formula & space group & system & theory & remark & result \\
\hline
Bi$_{12}$SnO$_{20}$ & I23 & V$_\text{O}$ center, site 8c at 0.19 0.19 0.19 & r²SCAN with HSE06 band edges & further charges may be stable & ZPL energy for hole capture by the 0 charge state 2.23 eV; d$_{FC}$ (hole capture, initial charge state 0) 0.96 eV; average phonon energy for hole capture in charge state 0 27 meV; HR factor S, lower limit (h⁺ capture, charge state 0) 36.2; classical energy barrier for hole capture by multiphonon emission at charge 0 0.41 eV; photoluminescence peak energy for radiative recombination of a valence-band hole with the defect in charge state 0 1.26 eV \\
HfZrO$_4$ (HZO) & Pc & Mg$_\text{Hf}$–La$_\text{Hf}$ pair, an ordered alloy & PBE0 & - & E(-/0) - E$_{VBM}$ 1.30 eV; E(3-/-) - E$_{VBM}$ 2.10 eV \\
Lu$_3$Ga$_5$O$_{12}$ garnet & - & F$_\text{O}$ center, in the growth that favours it most & r²SCAN with HSE06 band edges & further charges may be stable & formation energy for E$_F$ in the middle of the band gap -0.12 eV \\
Ga$_8$Ge & Fmmm & (010) surface, top layer 3 Ga, then Ga$_2$Ge & DFT (r2SCAN) & - & directionally averaged tensile surface stress 0.7 N/m \\
Cs2SiP2 & Ibam & neutral Si vacancy, Si-rich & r²SCAN+rVV10 & ends as P on Si's site beside a vacancy of P & defect formation enthalpy ΔH$_f$ 2.67 eV \\
Ca$_2$BiGaO$_6$ & P2$_1$/c & Si$_\text{Ga}$ center & hybrid DFT (HSE06) & further charges may be stable & E(0/+) - E$_{VBM}$ 2.72 eV; E$_{CBM}$ - E(0/+) 0.02 eV \\
La$_3$Cu$_3$Bi$_4$ & I$\bar{4}$3d & V$_\text{Bi}$ center, in the growth that favours it most & r²SCAN+rVV10 with HSE06 band edges & - & ΔE$_f$(q = +3) with the Fermi energy at the VBM 3.00 eV; ΔE$_f$(q = 0) with the Fermi energy at the VBM 2.40 eV; ΔE$_f$(q = -1) with the Fermi energy at the VBM 2.57 eV; ΔE$_f$(q = -2) with the Fermi energy at the VBM 3.44 eV; ΔE$_f$(q = -3) with the Fermi energy at the VBM 4.50 eV \\
InGa$_3$N$_4$ & Cm & vanadium replacing Ga, site 2a at 0.5 0 0.5 & r²SCAN with HSE06 band edges & - & ZPL energy for hole capture by the +1 charge state 1.25 eV; d$_{FC}$ (hole capture, initial charge state +1) 0.50 eV; average phonon energy for hole capture in charge state +1 80 meV; HR factor S, lower limit (h⁺ capture, charge state +1) 6.2; classical energy barrier for hole capture by multiphonon emission at charge +1 0.29 eV; photoluminescence peak energy for radiative recombination of a valence-band hole with the defect in charge state +1 0.76 eV \\
Cd$_7$ZnTe$_8$ & F$\bar{4}$3m & - & r²SCAN+rVV10 & - & calculated SOC-corrected band gap 0.93 eV \\
NaMg(SO$_4$)F & C2/c & (100) surface, top layer O, then O and NaMgSF, from the bulk band edges & hybrid DFT (HSE06) & - & ionization potential (IP) 8.66 eV \\
Cs$_3$PuO$_4$(OH)$_2$·3H$_2$O & C2/c & (100) surface, top layer a half layer of CsO, then H & DFT (r2SCAN) & - & change in distance of the outermost O atoms from the slab midplane on relaxation -0.16 Å; change in distance of the outermost Cs atoms from the slab midplane on relaxation -0.37 Å \\
Mg$_2$ScCr$_3$S$_8$ & R$\bar{3}$m & (01$\bar{1}$2) surface, top layer a half layer of Mg, then 2 S and, on the other side, top layer a half layer of Mg, then S & DFT (r2SCAN) & - & mean surface energy γ 0.67 J/m²; occupied surface-state energy relative to the VBM 0.32 eV; empty surface state depth below E$_C$ 0.37 eV; directionally averaged mean tensile surface stress f 1.3 N/m \\
BeTe$_{1-x}$Se$_x$ (x = 0.246) & F$\bar{4}$3m & substitutionally disordered alloy & DFT (r2SCAN) & - & average volume per atom 21.2 Å³/atom \\
HgZnTe2 & I-42d & (110) surface, ending in Te over HgZn, from the bulk band edges & r²SCAN+rVV10 & - & CBM depth below vacuum 4.61 eV \\
InGaZnO$_4$ (IGZO) & P2/m & V$_\text{O}$–Mg$_\text{Zn}$ pair, an ordered alloy & hybrid DFT (HSE06) & - & metastable E(+/2+) - E$_{VBM}$ 2.59 eV; metastable E$_{CBM}$ - E(+/2+) 0.39 eV; metastable E(0/+) - E$_{VBM}$ 2.50 eV; metastable E$_{CBM}$ - E(0/+) 0.48 eV \\
CdAl$_4$Sb$_4$S & R3m & N$_\text{S}$ center & r²SCAN+rVV10 with HSE06 band edges & - & E(-/0) - E$_{VBM}$ 0.05 eV; E$_{CBM}$ - E(-/0) 1.29 eV \\
PdSe2O5 & C2/c & interstitial Cu & r²SCAN+rVV10 with HSE06 band edges & further charges may be stable & FWHM at 300 K of the luminescence from hole capture by a centre of charge 0 0.48 eV \\
LiGaSi2O6 & C2/c & Ga on Li's site & r²SCAN with HSE06 band edges & further charges may be stable; The perfect crystal gains by a distortion that a defect or a carrier set off in another calculation, so it is probably unstable at 0 K, and these numbers are for the undistorted form & number of unpaired electrons in the +2 charge state 0.00; number of unpaired electrons in the +1 charge state 1; number of unpaired electrons in the 0 charge state 0.00 \\
perovskite barium zirconium sulfide & - & Zr$_\text{i}$ center, in the growth that favours it most & r²SCAN+rVV10 with HSE06 band edges & further charges may be stable & formation energy for E$_F$ in the middle of the band gap -1.36 eV \\
Rb2CuTaSe4 & Fddd & dysprosium dopant on a copper site & r²SCAN+rVV10 with HSE06 band edges & - & number of unpaired electrons outside 4f shells in charge state +2 0.00; number of unpaired electrons outside 4f shells in charge state +1 1; number of unpaired electrons outside 4f shells in charge state -1 1 \\
andalusite (Al$_2$SiO$_5$) & - & neutral V$_\text{Si}$ center, Si-rich & DFT (r2SCAN) & - & formation energy before relaxation 16.01 eV; total moment difference (final − initial) 2 μB \\
Ti$_2$Pt$_2$SnSi & Pm & C$_\text{Si}$ center, site 1a at 0.25 0 0.24 & r²SCAN with HSE06 band edges & - & E(2-/0) - E$_{VBM}$ 0.96 eV; E$_{CBM}$ - E(2-/0) 0.47 eV; E(3-/2-) - E$_{VBM}$ 1.13 eV; E$_{CBM}$ - E(3-/2-) 0.30 eV \\
CuGaAl$_4$Se$_8$ & P$\bar{4}$2m & (103) surface, top layer 2 Se, then 2 Al & DFT (r2SCAN) & - & γ$_{surf}$ 0.58 J/m² \\
Sr$_3$Pt$_2$O$_6$ & C2/c & (111) surface, top layer Sr, then Sr and 2 O & DFT (r2SCAN) & - & change in distance of the outermost Sr atoms from the slab midplane on relaxation -0.27 Å \\